[r²SCAN] Nb2W4Si5 (space group Ibam): nearest neighbours (Si–Si) = 2.41 Å, nearest neighbours (W–Si) = 2.41 Å, nearest neighbours (Nb–Si) = 2.66 Å
[r²SCAN] Hf2Ni5Ir (space group Pbam): nearest neighbours (Hf–Ni) = 2.61 Å, nearest neighbours (Ni–Ni) = 2.62 Å, nearest neighbours (Ni–Ir) = 2.65 Å
[r²SCAN] Sc5RhPd2 (space group Pbam): nearest neighbours (Sc–Rh) = 2.55 Å, nearest neighbours (Sc–Pd) = 2.66 Å
[r²SCAN] Mn2FeSn3 (space group Cmmm): nearest neighbours (Mn–Fe) = 2.70 Å, nearest neighbours (Mn–Sn) = 2.70 Å, nearest neighbours (Fe–Sn) = 2.75 Å
[r2SCAN+U] AcCrO3 (space group Pm-3m): nearest neighbours (Cr–O) = 1.97 Å, nearest neighbours (Ac–O) = 2.79 Å
[r²SCAN] Ni2TiIn (space group P4/mmm): nearest neighbours (Ni–Ti) = 2.53 Å, nearest neighbours (Ni–In) = 2.79 Å
[r²SCAN] Bi6TeO12 (space group R-3): nearest neighbours (Te–O) = 1.94 Å, nearest neighbours (Bi–O) = 2.17 Å
[r²SCAN] TmPt2Si2 (space group I4/mmm): nearest neighbours (Si–Si) = 2.29 Å, nearest neighbours (Pt–Si) = 2.44 Å, nearest neighbours (Tm–Si) = 3.15 Å
[r²SCAN] BaHgSn (space group P6_3/mmc): nearest neighbours (Hg–Sn) = 2.85 Å, nearest neighbours (Ba–Hg) = 3.74 Å
[r2SCAN+rVV10] CH4O7P2Pu (space group P-1): nearest neighbours (H–O) = 0.97 Å, nearest neighbours (H–C) = 1.09 Å, nearest neighbours (P–O) = 1.52 Å, nearest neighbours (Pu–O) = 2.21 Å
[r2SCAN+rVV10] C16H16FNO3 (space group P21): nearest neighbours (C–H) = 1.08 Å, nearest neighbours (C–N) = 1.28 Å, nearest neighbours (C–O) = 1.35 Å, nearest neighbours (C–F) = 1.36 Å, nearest neighbours (C–C) = 1.38 Å
[r²SCAN] ScFe6Sn6 (space group P6/mmm): nearest neighbours (Fe–Fe) = 2.68 Å, nearest neighbours (Fe–Sn) = 2.69 Å, nearest neighbours (Sc–Sn) = 2.95 Å
[r2SCAN+rVV10] Rb2Au2TeSe (space group Amm2): nearest neighbours (Au–Se) = 2.44 Å, nearest neighbours (Au–Te) = 2.59 Å, nearest neighbours (Rb–Au) = 3.50 Å, nearest neighbours (Rb–Se) = 3.51 Å
[r2SCAN+U+rVV10] KSrFe2I8 (space group P1): nearest neighbours (Fe–I) = 2.62 Å, nearest neighbours (Sr–I) = 3.25 Å, nearest neighbours (K–I) = 3.51 Å
[r2SCAN+rVV10] TlHg2Cl4 (space group P1): nearest neighbours (Hg–Cl) = 2.40 Å, nearest neighbours (Tl–Cl) = 3.07 Å
[r²SCAN] Nb2VRu5 (space group Pbam): nearest neighbours (V–Ru) = 2.48 Å, nearest neighbours (Nb–Ru) = 2.60 Å
[r2SCAN+rVV10] KNF5 (space group C2/m): nearest neighbours (N–F) = 1.37 Å, nearest neighbours (F–F) = 1.95 Å, nearest neighbours (K–F) = 2.70 Å
[r2SCAN+U] Er-211 (BaEr2CuO5): nearest neighbours (Cu–O) = 1.97 Å, nearest neighbours (Er–O) = 2.24 Å, nearest neighbours (Ba–O) = 2.61 Å
[r²SCAN] LaAu2Sn2 (space group P2_1/m): nearest neighbours (Au–Sn) = 2.66 Å, nearest neighbours (La–Au) = 3.27 Å
[r²SCAN] ScNiIrSi2 (space group I-4m2): nearest neighbours (Si–Si) = 2.31 Å, nearest neighbours (Ir–Si) = 2.33 Å, nearest neighbours (Ni–Si) = 2.33 Å, nearest neighbours (Sc–Si) = 2.96 Å
[r²SCAN] Zr2Zn3In3 (space group Pmmm): nearest neighbours (Zn–In) = 2.91 Å, nearest neighbours (Zn–Zn) = 2.92 Å, nearest neighbours (Zr–Zn) = 2.97 Å, nearest neighbours (In–In) = 3.00 Å
[r²SCAN] BaIrZn2Al (space group P4/mmm): nearest neighbours (Ir–Al) = 2.36 Å, nearest neighbours (Ir–Zn) = 2.47 Å, nearest neighbours (Ba–Zn) = 3.42 Å
[r²SCAN] Dy3S4 (space group I-43d): nearest neighbours (Dy–S) = 2.76 Å
[r²SCAN] La6Ir3Ag (space group P2_1/m): nearest neighbours (La–Ir) = 2.82 Å, nearest neighbours (La–Ag) = 3.28 Å